First-principles data

Within r²SCAN+rVV10 with independent particles and HSE06's gap, where absorption reaches 1 per μm, δ-CsPbI3 (structure from r2SCAN with the rVV10 vdW correction) (remark: by direct transitions alone, 0.09 eV above the indirect gap) is found to have a computed optical gap E_opt of 3.29 eV.